{"compound": "Fm-3m MgO(100) with a P-3m1 MgBe2N2(10-11) overlayer", "method": "r2SCAN+rVV10", "work of separation W_sep [J/m^2]": 1.70, "d_min (film–substrate) [Å]": 1.70, "interfacial dipole [eV]": 1.34}
{"compound": "I-42m Cu2CdSiTe4(001) with a Fm-3m Al(100) overlayer", "method": "r2SCAN+rVV10", "remark": "this method failed a lab check: work of separation", "work of separation W_sep [J/m^2]": 0.946}